Simulation summary

According to N12, tetragonal SnZn₂HgS₄ (space group P-42m, no. 111) (remark: doubtful: the cell and its end members may not have kept one structure) has an alloy formation enthalpy from the P-43m parent compounds SnHg₃S₄ and SnZn₃S₄ of -4.374 meV atom⁻¹.